First-principles data

rev-vdW-DF2+SOC run on CrRh2Sn [I4/mmm], uniaxial strain ε = +2% along [110] finished: electronic density of states near the Fermi level (within about 0.4 eV) = 0.669 states/eV per atom, max. atomic spin moment ms = 2.861 Bohr magnetons, max. abs. orbital moment on a single atom = 0.023 Bohr magnetons
HSE06 run on Sr4Ir4CdInSi2 [I4mm] finished: electronic density of states near the Fermi level (within about 0.4 eV) = 0.327 states/eV per atom
LDA run on MnCoB [Ima2] finished: electronic density of states near the Fermi level (within about 0.4 eV) = 0.927 states/eV per atom, spin polarization around the Fermi energy = 21.94 %, max. atomic spin moment ms = 1.749 Bohr magnetons
PBEsol run on La10MgCd [I4/mmm] finished: electronic density of states near the Fermi level (within about 0.4 eV) = 1.360 states/eV per atom